pristine (100) surface of TiN, MoCl5 adsorbed on a full inhibitor layer of benzoic acid (bound by PhCOOH → C7H5O2* + ½ H2; 5.6 per nm²), less one molecule per cell,, 1.78 nm² periodic slab model by transition-state theory on optB88-vdW//r²SCAN+rVV10 (remark: not checked against measurements; each molecule is taken to wait as the bound ion; the adsorbed precursor is ionized, so this holds only at about one per cell; with estimated vibrations) → Arrhenius activation energy Ea,des for desorption of the intact molecule, T = 400 °C 1.70 eV, log10 of the molecular desorption rate constant in s⁻¹ at 250 °C 0.4, log10 of the molecular desorption rate constant in s⁻¹ at 400 °C 4.1, log10 of the molecular desorption rate constant in s⁻¹ at 550 °C 6.4